First-principles data

crystal, system, theory, remark, result
t-phase ZrO2 (P42/nmc) with 6.25% Dy (cation-site basis) and 1.56% compensating O vacancies (O-site basis), "cell and ions relaxed to zero stress, single Zr30Dy2O63 SQS cell", HSE06 hybrid DFT, not checked against measurements; 4f levels left out, computed energy band gap (counting any defect levels) 5.68 eV
polar orthorhombic (Pca21) Hf0.5Zr0.5O2 with Ca on 3.12% of the cation sites and compensating vacancies on 1.56% of the O sites, "(111) film at -2% biaxial strain, one quasi-random Zr16Hf15CaO63 cell", HSE06 on r2SCAN+rVV10 geometries, not checked against measurements, computed energy band gap (counting any defect levels) 5.18 eV
P21/c monoclinic phase of ZrO2 with Mg dopants at 6.25% of cation sites and charge-neutralizing O vacancies at 3.12% of sites, "epitaxially strained to the (001) plane of the polar phase at +2% biaxial strain, in its own lowest-energy orientation, single Zr30Mg2O62 SQS", HSE06 on r2SCAN+rVV10 geometries, not checked against measurements, computed energy band gap (counting any defect levels) 5.17 eV
rutile TiO2 with 2 Y for Ti and 1 O vacancy in 8 formula units, "lowest arrangement found, (001) film at +2% biaxial strain, space group Imm2", HSE06 on r2SCAN+rVV10 geometries, not checked against measurements, computed energy band gap 4.16 eV
"ZrO2:Ge (Pca2₁, Ge on 6.25% of cation sites)", "(111) epitaxial film, biaxial strain of 0%, alloy modelled by one Zr30Ge2O64 SQS, spatially uniform switching where the spacer layers turn polar and the polar layers turn into spacers", HSE06 on r2SCAN+rVV10 geometries, -, computed energy band gap (at the transition state) 5.69 eV
O3-NiO2, -, optB88-vdW//rev-vdW-DF2, on a k-mesh that can miss the band edges, computed energy band gap 1.00 eV
Sn-substituted HfO2 with the tetragonal P42/nmc structure and an Sn cation fraction of 12.5%, "cell and ions relaxed to zero stress, single Hf28Sn4O64 SQS cell", HSE06 on r2SCAN+rVV10 geometries, "not checked against measurements; the tetragonal cell is distorted, and is tetragonal only on average", computed energy band gap (counting any defect levels) 5.56 eV
ZrO2 (polar orthorhombic Pca2₁) doped with Y on 6.25% of the cation sublattice and charge-balanced by vacancies on 1.56% of O sites, "(001) film, -1% biaxial strain, one Zr30Y2O63 SQS", DFT (PBEsol), not checked against measurements, computed energy band gap (counting any defect levels) 3.35 eV